DFT results

We ran r2SCAN with semicore states on a Zn atom (bonded to 4 O at 1.90 to 2.05 Å) in non-crystalline InGaZnO$_{4}$ (melt-quench model no. 7, without defects) (remark: such values missed their lab check; a learned potential made the glass; the sign means little, as η is near 1) and found that its zinc-67 quadrupolar coupling C_Q is 18.9 MHz.
When the etch step (*C)3SiH + H2O(g) → (*C)3Si(OH) + H2(g) (H2O replacing H) on 4H-SiC(0001), with one H on each top Si atom (0.98 nm² cell) is calculated with HSE06-D3(BJ)//r2SCAN+rVV10 (remark: on the hexagonally stacked one of this polytype's two terraces), the E$_{LUMO}$ − E$_{vac}$ of the slab (after the step, any gaseous product desorbed) is -3.00 eV.
When the reaction HCl(g) → Cl(g) + H(g) is calculated with B2GP-PLYP-D3(BJ)//ωB97X-D3(BJ) (remark: not checked against measurements), the bond strength (BDE, 0 K) is 4.26 eV.
We ran B2GP-PLYP-D3(BJ)//ωB97X-D3(BJ) on the gas-phase dissociative ionization e⁻ + NHtBu → NtBu⁺ (rearranged) + H + 2 e⁻ (parent molecule: tert-butylaminyl radical) (remark: not checked against measurements) and found that its minimum energy thermochemically required for the reaction at 0 K is 9.58 eV.
When a single gas-phase pair of neutral Fe and Ba atoms (for the lowest-energy unrestricted determinant found) is calculated with scalar-relativistic r2SCAN, the N$_{α}$ − N$_{β}$ at R = 0.9 Å is 0.00, the N$_{α}$ − N$_{β}$ at R = 1 Å is 0.00, the N$_{α}$ − N$_{β}$ at R = 1.1 Å is 0.00, the N$_{α}$ − N$_{β}$ at R = 1.2 Å is 0.00, the N$_{α}$ − N$_{β}$ at R = 1.3 Å is 0.00 and the N$_{α}$ − N$_{β}$ at R = 1.4 Å is 0.00.
We ran DD-PBE0 on HSE06 geometries on the Sb–N complex (Sb$_\text{Si}$–N$_\text{i}$) in diamond cubic Si (Fd-3m) (charge +1, spin 1/2, about Cs symmetry, nucleus: Si with 4 Si at 2.36 to 2.37 Å, 9.54 Å from the atom with the most spin) (remark: sensitive to the k-mesh; the isotropic part lacks core polarization) and found that its isotropic part of the ²⁹Si hyperfine tensor is -9.60 MHz and its ²⁹Si dipolar hyperfine coupling T (A∥ = a$_{iso}$ + 2T) is -1.19 MHz.
When the gas-phase dissociative ionization e⁻ + GeOCl → GeO⁺ + Cl + 2 e⁻ is calculated with PBE0-D3(BJ)//ωB97X-D3(BJ) (remark: not checked against measurements), the minimum energy thermochemically required for the reaction at 0 K is 12.31 eV.
When an isolated pair of neutral Sr and Ir atoms (lowest electronic state found, relative to the separate atoms) is calculated with scalar-relativistic LDA (remark: not checked against measurements), the energy relative to the separated atoms at R = 0.35 Å is 9884.3 eV, the energy relative to the separated atoms at R = 0.4 Å is 6799.2 eV, the energy relative to the separated atoms at R = 0.45 Å is 4779.1 eV, the energy relative to the separated atoms at R = 0.5 Å is 3383.8 eV, the energy relative to the separated atoms at R = 0.6 Å is 1794.6 eV and the energy relative to the separated atoms at R = 0.7 Å is 1030.7 eV.
We ran r2SCAN-D4//ωB97X-D3(BJ) on the gas-phase ion-pair formation e⁻ + SeMe(SMe) → SeMe⁺ + SMe⁻ + e⁻ (remark: not checked against measurements) and found that its minimum energy thermochemically required for the reaction at 0 K is 9.45 eV.
When an O vacancy (charge +1; the missing O was bonded to 1 In and 2 Ga; nearest metals Ga at 1.7 Å, In at 2.1 Å, Ga at 2.4 Å, Ga at 2.7 Å and Ga at 3.5 Å) in amorphous ternary oxide containing indium and gallium in a mole ratio of 3 to 1 is calculated with LAK on r2SCAN geometries (remark: not checked against measurements; a learned potential made the glass; this form is never the stable one in HSE06), the standard deviation of the full EPR spectrum due to In, Ga and H hyperfine splittings is 127.5 mT, the rms EPR linewidth ΔB$_{rms}$ (whole pattern, In, Ga and H hyperfine structure, top-contributing nucleus left out) is 52.0 mT and the participation ratio (PR) of the spin density as a fraction of a roughly 180-atom cell is 0.045.
When a Zn atom (bonded to 5 O; to 4 O without the defect; 2.52 Å from the defect) at interstitial H (charge -1; as a hydroxyl; nearest metals Zn at 2.4 Å, Zn at 2.5 Å, In at 2.5 Å, Zn at 2.5 Å and In at 2.9 Å) in non-crystalline In–Ga–Zn oxide with [In]:[Ga]:[Zn] = 5:1:6 is calculated with DFT (r2SCAN) (remark: such values missed their lab check; a learned potential made the glass; metals trap two of the electrons, and in HSE06 such forms are almost never as stable as charge +1; includes a lasting rearrangement of the glass), the zinc-67 quadrupolar coupling C_Q is 29.9 MHz and the quadrupole asymmetry parameter η is 0.53.
We ran RPBE//r2SCAN+rVV10 on the reaction Al* + HfCl4(g) → [1 Hf in Al's place, with 1 Cl adsorbed]* + AlCl3(g) at a top Al atom (originally bonded to 3 O) on bare α-Al2O3(0001) (1.37 nm² cell) (remark: not checked against measurements) and found that its conversion-step reaction energy (negative = exothermic) is -0.37 eV.
We ran r2SCAN with half a core hole on an O atom (neighbours Ga at 1.86 Å (which has 3 O), Ga at 1.94 Å (5 O), In at 2.07 Å (7 O); 3.32 Å from the defect) at an O vacancy (charge 0; the missing O was bonded to 1 In and 2 Ga; nearest metals Ga at 1.6 Å, In at 1.6 Å, Ga at 2.7 Å, Ga at 3.0 Å and In at 3.2 Å) in amorphous ternary oxide containing indium and gallium in a mole ratio of 1 to 1 (1 eV smearing, energy calibration from the experimental ZnO peak position) (remark: such values missed their lab check; a learned potential made the glass) and found that its oxygen K-edge photoabsorption onset (defined by σ reaching 0.25 Mb) is 531.81 eV, its centroid energy of the O K-edge absorption spectrum between 528 and 548 eV is 539.32 eV, its O K-edge XAS peak position (1st of 3 peaks) is 534.0 eV, its O K-edge photoabsorption peak location (no. 2 of 3) is 536.5 eV and its oxygen K-edge NEXAFS peak position (3rd peak out of 3) is 540.5 eV.
We ran DFT (LDA) on 4-layer WS$_{2}$ with AbA BaB AbA BaB stacking (registry given bottom first, anions in caps) (remark: not checked against measurements) and found that its in-plane lattice parameter a constrained to the monolayer value is 3.131 Å, its change in electrostatic potential from the bottom vacuum to the top vacuum is 0.0 mV and its P_2D (out of plane, positive upward) is 0.000 pC/m.
When a Cl atom (in Cl3Zr; bonded to Zr) of the adsorbed product of the step O-H* + ZrCl4 → O-ZrCl3* + HCl on hydroxylated (-111) face of monoclinic-phase HfO$_{2}$ bearing 2.3 terminal and 2.3 bridging OH groups per square nanometer (areal coverage of 0.76 per square nanometer) is calculated with HSE06 ΔSCF on r2SCAN+rVV10 geometries (remark: its lab check passed, but had no case like this; the product may have lower forms), the Cl 2p3/2 XPS binding energy referred to the vacuum level of the surface before adsorption and calibrated to a single measured peak is 203.77 eV.
We ran DFT-PBEsol on random substitution of aluminum by rhodium in AlRh (Pm-3m) (11.8 defects per 100 lattice sites, i.e. 24% of the Al sublattice) (remark: a cell changed shape, which a film might not allow) and found that its typical Al–Al NN distance is 2.92 Å, its typical separation of Al from its nearest Rh neighbour is 2.51 Å and its typical Rh–Rh NN distance is 2.63 Å.
When Ge on Zr's site in ZrO2 (P42/nmc) (with the pure elements as reservoirs) is calculated with hybrid DFT (HSE06) (remark: a hybrid suits this metal reservoir poorly; not checked against measurements), the formation energy with the Fermi level at midgap is 6.13 eV, the thermodynamically stable charge state at E$_{F}$ = E$_{VBM}$ + E$_{g}$/2 is 0.00 e, the energy of formation for net charge 0 with the electron chemical potential at the VBM is 6.13 eV and the energy of formation for net charge -2 with the electron chemical potential at the VBM is 15.01 eV.
We ran r2SCAN+rVV10 on one Mn atom on free-standing monolayer h-BN with a six-atom hole (one ring) whose 6 rim atoms each carry one H (where it lands) (remark: this method missed its lab check) and found that its atom-to-midplane distance of the sheet is 2.89 Å.
When the reaction Ta(NH3)Cl3* → Ta(NH3)Cl2* + Cl* on N-terminated ε-TaN(10-11) is calculated with optB88-vdW//rev-vdW-DF2 (remark: the same calculation in rev-vdW-DF2 missed its lab check), the reaction barrier measured from the adsorbed reactant is 0.22 eV.
We ran r2SCAN+rVV10 on one H2O molecule in amorphous SiO2 of low density (remark: not checked against measurements; the glass is a bond-switching model; in some cells what the saddle joins is unconfirmed, or a lower path may be missing, or the top is approximate, as no saddle converged, or one of the path's saddles is unconfirmed, so the barrier may be too low) and found that its 5-cell median of the bottleneck energy on the easiest permeation path through the glass, relative to the permeant in vacuum is -0.26 eV, its E$_{perm}$ incl. ZPE (top of easiest path through the glass vs. free gas, median of 5 cells) is -0.21 eV, its median of E$_{TS}$ − E$_{min}$ for diffusion over 5 cells (TS: highest point of the easiest path through the glass, min: lowest-energy site) is 0.28 eV and its E$_{diff}$ incl. ZPE (top of easiest path through the glass vs. lowest site, median of 5 cells) is 0.22 eV.
We ran hybrid DFT (HSE06) on S replacing O in ZrHfO$_{4}$ (Cmmm) (at the 4j Wyckoff position with 2 Hf and 1 Zr nearest neighbors at an average distance of 2.10 Å) and found that its distance between S and its nearest neighbor O in the +6 charge state is 1.50 Å, its S off-site displacement, q = +6 is 1.83 Å, its distance between S and its nearest neighbor O in the +4 charge state is 1.58 Å, its S off-site displacement, q = +4 is 1.76 Å, its distance between S and its nearest neighbor Hf in the 0 charge state is 2.44 Å and its S off-site displacement, q = 0 is 0.64 Å.
When an extra Bi atom in fluorosilicate glass (SiOF) with 7% F (charge +2, Fermi level at mid-gap, mean over cells' lowest sites) is calculated with r2SCAN+rVV10 on r2SCAN geometries (remark: not checked against measurements; the glass is a bond-switching model), the E$_{sol}$ vs. bulk Bi is 4.03 eV and the insertion energy relative to an isolated Bi atom is 1.48 eV.
We ran hybrid DFT (HSE06) on tetragonal (P42/nmc) ZrO2 with Sc on 6.25% of the cation sites and F on 3.12% of the anion sites (stress-free, one quasi-random Zr30Sc2O62F2 cell) (remark: the same calculation in r2SCAN+rVV10 missed its lab check) and found that its mean static dielectric constant at fixed strain is 52.1, its lowest principal low-frequency permittivity at constant strain, electronic plus ionic is 18.6, its middle principal static relative permittivity at fixed strain is 66.3 and its ε$_{max}$^S (static, largest principal value) is 71.2.
We ran r2SCAN+rVV10 on near-interface O vacancy in Al$_{2}$O$_{3}$/Al$_{0.25}$Ga$_{0.75}$N(0001) (0.8 Å into the amorphous Al2O3 from interface 1, the Ga face, (0001), of Al0.25Ga0.75N against Al2O3, total charge 0, reaction: the O vacancy + H2 → 2 H on its cations) (remark: one path at one site in one model; an end point may not be fully relaxed; more than one step, with one saddle converged; not checked against measurements) and found that its E$_{TS}$ − E$_{IS}$ is 0.60 eV.
When CH$_{3}$NH(a) → CH$_{2}$NH(a) + H(a) on the Ru(0001) facet is calculated with optB88-vdW//rev-vdW-DF2 (remark: the same calculation in rev-vdW-DF2 missed its lab check), the reaction barrier measured from the adsorbed reactant is 0.60 eV.
When Cu (Fm-3m) (in uniaxial strain normal to (110), lateral lattice held) is calculated with DFT (r2SCAN) (remark: past the first instability in r2SCAN), the relative change in volume ΔV/V$_{0}$ under 33% tensile strain is 33.0 %, the relative change in volume ΔV/V$_{0}$ under 36% tensile strain is 36.0 %, the relative change in volume ΔV/V$_{0}$ under 39% tensile strain is 39.0 %, the relative change in volume ΔV/V$_{0}$ under 42% tensile strain is 42.0 %, the relative change in volume ΔV/V$_{0}$ under 45% tensile strain is 45.0 % and the relative change in volume ΔV/V$_{0}$ under 48% tensile strain is 48.0 %.
We ran r2SCAN on r2SCAN+rVV10 geometries on an unsupported (100) slab of rutile GeO$_{2}$ (space group P42/mnm) containing 8 cation layers (no adsorbates) (remark: not checked against measurements) and found that its E$_{surf}$ (mean of both faces) is 1.20 J/m^2, its energy difference ΔE relative to the bulk tetragonal rutile (P42/mnm) phase is 236.1 meV per cation and its unsigned vacuum potential jump ΔV$_{vac}$ between opposite faces is 0.00 eV.
We ran PBEsol on r2SCAN+rVV10 geometries on a TiO$_{2}$/SnO$_{2}$ superlattice (rutile phase, (001) stacking) (1 and 1 cation planes in turn, stress-free, space group Cmm2, the ideal rutile cell's axes a ≤ b) (remark: this method missed its lab check) and found that its high-frequency dielectric constant along a is 5.34, its electronic dielectric constant ε$_{∞}$ along b is 5.34 and its high-frequency dielectric constant along c is 6.27.
When a single gas-phase pair of neutral Sc and Mo atoms (lowest electronic state obtained, classical binary collision, repulsive part of the potential only, energy in the centre-of-mass frame) is calculated with scalar-relativistic CCSD(T) (remark: not checked against measurements; less sure, as one determinant describes the pair poorly), the diffusion cross section at 100 eV is 3.82 Å², the diffusion cross section at 300 eV is 2.41 Å² and the diffusion cross section at 1000 eV is 1.32 Å².
We ran DFT (r2SCAN) on B on Al's site next to Be on Al's site in wurtzite AlN (P63mc) (charge -1, C1 symmetry, local vibrational mode: the only one, in a phonon gap) and found that its fractional contribution of the defect's boron atom to the kinetic energy of the mode is 0.12, its mode kinetic energy fraction on N at 1.70 Å from the defect's B is 0.10, its mode kinetic energy fraction on N at 1.62 Å from the defect's B is 0.07, its fractional contribution of the defect's beryllium atom to the kinetic energy of the mode is 0.06, its mode kinetic energy fraction on N at 1.67 Å from the defect's B is 0.05 and its mode kinetic energy fraction on N at 1.87 Å from the defect's Be is 0.02.
We ran PBE0-D3(BJ)//ωB97X-D3(BJ) on the DEA reaction of an isolated Nb(SH) molecule yielding Nb⁻ and neutral SH (remark: not checked against measurements; an atom's spin-orbit lowering may be too small) and found that its minimum energy thermochemically required for the reaction at 0 K is 3.05 eV.
When [Fe(HS)(H$_{2}$O)$_{5}$]²⁺ dissolved in water (octahedral, sextet; ligand, in any protonation state: sulfide) is calculated with ωB97M-V/SMD//B3LYP-D4 with no outer waters, the energy of the highest occupied molecular orbital is -9.745 eV, the lowest unoccupied MO energy (orbital may be spatially diffuse) is -2.314 eV, the continuum-model energy of solvation is -928.5 kJ/mol and the dipole moment (origin at the center of mass) is 13.79 D.